Computed values

| Formula | Symmetry | System | Functional | Remark | Result | measured |
|---|---|---|---|---|---|---|
| Ca3N2 | P-3m1 | +2.4% biaxial strain in the (10-10) plane | HSE06 | - | lattice constant c 6.790 Å; density 2.799 g/cm³; mean distance to the nearest neighbour 2.381 Å; shortest distance from Ca to its first shell of neighbours 2.323 Å; longest distance from Ca to its first shell of neighbours 2.819 Å; strain normal to the (10-10) plane -2.577 % | unstrained Ca3N2 (cubic, Ia-3): density = 2.54 g/cm³ |
| L10 IrTa | - | uniaxial strain ε = +1% along [100] | r2SCAN | - | lattice constant c 3.831 Å; density 19.47 g/cm³; mean distance to the nearest neighbour 2.797 Å; shortest distance from Ta to its first shell of neighbours 2.797 Å; longest distance from Ta to its first shell of neighbours 2.900 Å; mean transverse strain -0.267 % | - |
| trigonal HfInNaF₆ | P312 | - | r2SCAN | doubtful: two programs disagree under PBEsol | lattice constant c 5.578 Å | - |
| tetragonal InAu₂Y₃ | P4/mmm | +1% isotropic strain within the (100) plane | r2SCAN | - | lattice constant c 11.27 Å; density 8.769 g/cm³; mean distance to the nearest neighbour 3.126 Å; shortest distance from Au to its first shell of neighbours 3.081 Å; longest distance from Au to its first shell of neighbours 3.149 Å; strain normal to the (100) plane -1.162 % | - |